compound & space group & theory & remark & ΔH$_f$ [eV per atom] & measured \\
\hline
Ca$_2$Ni$_3$Ge$_2$ & Pmma, no. 51 & GGA-PBE & - & -0.5 & - \\
Hf$_3$ZrTi$_2$N$_6$ & C2/m, no. 12 & DFT-LDA & doubtful: it includes the strain energy of another functional's geometry & -2.1 & - \\
SnTe & P63/mmc & rev-vdW-DF2 & - & -0.3 & SnTe (Fm-3m): formation enthalpy -59.4 kJ/mol, or -0.308 eV/atom \\
Ba3PBi & P63/mmc & GGA-PBE & - & -0.9 & - \\
Cd3HgS2Se2 & Cm & r2SCAN meta-GGA & - & -0.6 & - \\
SnMo3S8 & Imm2 & DFT-LDA & - & -0.8 & - \\
SnSi$_2$ & I4/mmm, no. 139 & r2SCAN meta-GGA & - & 0.6 & - \\
WGeSi & I4mm & r2SCAN meta-GGA & doubtful: it includes the strain energy of another functional's geometry & -0.1 & - \\
Mg$_2$Mn$_3$AlTe$_8$ & R$\bar{3}$m, no. 166 & GGA-PBEsol & - & -0.3 & - \\
Pr3Fe3Ga4Al4 & Immm & GGA-PBE & - & -0.4 & - \\
La$_3$Pt$_3$Bi$_4$ & I$\bar{4}$3d, no. 220 & revTPSS & doubtful: it includes the strain energy of another functional's geometry & -0.9 & - \\
Fe4CoPt5 & P4/mmm & BLYP & doubtful: it includes the strain energy of another functional's geometry & -0.1 & - \\